First-principles data

Q: What does PBE give for HfZr3O8 (space group Amm2, orthorhombic)?
A: The electron band mass is 0.83 mₑ.

Task: estimate the SCAN result for Mo2SSe3 (space group P-6m2) (-0.5% biaxial strain in the (0001) plane).
Answer: electron band mass 0.64 mₑ